Calculated properties

1. Ir substituting for Ti at the C49-TiSi2(131)/Si(111) interface, incorporated dose: 0.65x10^14 at/cm2: r2SCAN (remark: another sort of site lies lower; an idealized interface; this method failed its lab check) impurity segregation energy at the interface with respect to the C49-TiSi2 bulk -2.53 eV, Δφ_Bn, doped minus clean interface -0.05 eV
2. H as an interstitial at the interface of SiO2 on Si(110), graded model, 1.59×10¹⁴ per cm²: HSE06 (remark: another sort of site lies lower; an idealized interface; this method failed its lab check) energy of segregation from the silicon interior to the interface -0.81 eV, electron potential energy step due to the dopant, SiO2 side minus Si side -0.13 eV
3. In in place of Ga at the interface of ErAs(001) on GaAs(001), ending in As, 1.56×10¹⁴ per cm²: r2SCAN (remark: an idealized interface; this method failed its lab check on Si and Ge) interfacial segregation energy relative to bulk GaAs -0.21 eV
4. Hf incorporated on Ge or Si sites at the SiO2/Si0.75Ge0.25(001) heterojunction interface, incorporated dose: 0.83x10^14 at/cm2: r2SCAN (remark: an idealized interface; this method failed its lab check) interfacial segregation energy relative to bulk Si0.75Ge0.25 -3.36 eV, ΔV_dopant (electron energy, SiO2 − Si0.75Ge0.25) 0.04 eV
5. substitutional Se on the Ge site at the NiGe(212)/Ge(001) interface, incorporated dose: 0.78x10^14 at/cm2: r2SCAN (remark: the contact is strongly strained; the reference site may not be converged; an idealized interface; this method failed its lab check) energy of segregation from the germanium interior to the interface -1.71 eV, interfacial segregation energy relative to bulk NiGe -0.68 eV
6. Sb substituting for Si at the C54-TiSi2(010)/Si(001) interface, incorporated dose: 1.35x10^14 at/cm2: r2SCAN (remark: the contact is strongly strained; the reference site may not be converged; an idealized interface; this method failed its lab check) energy of segregation from the silicon interior to the interface -0.91 eV, segregation energy from bulk C54-TiSi2 -0.49 eV, ΔE_part (C54-TiSi2 − Si) -0.42 eV
7. H as an interstitial at the interface of ZrB2(0001) on GaN(0001), 0.71×10¹⁴ per cm²: r2SCAN (remark: the reference site may not be converged; an idealized interface; this method failed its lab check on Si and Ge) interfacial segregation energy relative to bulk GaN -2.68 eV, interfacial segregation energy relative to bulk ZrB2 -1.89 eV
8. Te in place of P at the interface of TiN(001) on InP(001), 1.43×10¹⁴ per cm²: r2SCAN (remark: the reference site may not be converged; a lone dopant may differ; an idealized interface; this method failed its lab check on Si and Ge) interfacial segregation energy relative to bulk InP -1.33 eV